DFT results

According to DFT-LDA, Be<sub>3</sub>Zn<sub>2</sub>MgAs<sub>3</sub>H<sub>3</sub> in R3, no. 146 has a density of states within about 0.4 eV of the Fermi level of 0.144 states/eV per atom.

According to GGA-PBEsol, TlAlGa<sub>4</sub>Ni<sub>6</sub> in I4/mmm, no. 139 has a density of states within about 0.4 eV of the Fermi level of 0.438 states/eV per atom, a shear modulus (Hill average) of 47.13 GPa, a Young's modulus (Hill average) of 128.9 GPa, an elastic constant C11 of 258.2 GPa, an elastic constant C12 of 94.53 GPa and an elastic constant C13 of 133.2 GPa.

According to DFT-LDA, ordered Mg<sub>2.5</sub>Cd<sub>0.5</sub>Pt<sub>2</sub>Au in I4/mmm, no. 139 (10 GPa) has a density of states within about 0.4 eV of the Fermi level of 0.226 states/eV per atom.

At the HSE level, Ga<sub>2</sub>Rh<sub>2</sub>YC in Fmmm, no. 69 shows a density of states within about 0.4 eV of the Fermi level of 0.405 states/eV per atom and a highest zone-centre vibration of the computed cell of 843.3 cm⁻¹.